Calculated properties

melt-quenched amorphous La2O3-GeO2-TeO2 (molar ratio 22:11:67.1)
functional: r2SCAN with HSE06's shift
remark: a learned potential made the glass
calculated Eg (Tauc): 3.833 eV
refractive index at 633 nm: 2.029

melt-quenched amorphous Al0.3Si0.28Ba0.22B0.2O1.02N0.34
functional: r2SCAN with HSE06's shift
remark: a learned potential made the glass
calculated Eg (Tauc): 4.981 eV
refractive index at 633 nm: 1.717

amorphous Al57Y23Si20 oxynitride with 10% N
functional: r2SCAN with HSE06's shift
remark: a learned potential made the glass
calculated Eg (Tauc): 5.361 eV
refractive index at 633 nm: 1.766

melt-quenched amorphous Si0.74Ba0.26O0.65N0.73
functional: r2SCAN with HSE06's shift
remark: a learned potential made the glass
calculated Eg (Tauc): 4.563 eV
refractive index at 633 nm: 1.821